{"formula": "ordered Mg0.125Zn0.125Cd0.75S0.375Se0.625", "sg": "#8", "xc": "HSE06", "remark": "doubtful: it includes the strain energy of another functional's geometry", "energy of mixing from Mg2Cd6S3Se5 and Zn2Cd6S3Se5 in the Cm structure [meV/atom]": -0.395}